* InGaZnO4 in a low-density amorphous state at 4.75 g/cm³, O atom (neighbours Zn at 1.84 Å (which has 4 O), In at 2.04 Å (5 O), In at 2.05 Å (5 O)), defect-free, quenched sample 1, 1 eV broadening, energy scale calibrated to ZnO's measured peak: r²SCAN with half a core hole (remark: not checked against measurements; a learned potential made the glass) σ_peak (O K-edge absorption, 1st of 3 peaks) 0.86 Mb, X-ray absorption cross-section σ at the 2nd of 3 O K-edge peaks 0.73 Mb, O K-edge XANES intensity at the top of peak 3 of 3 (as a cross section) 0.54 Mb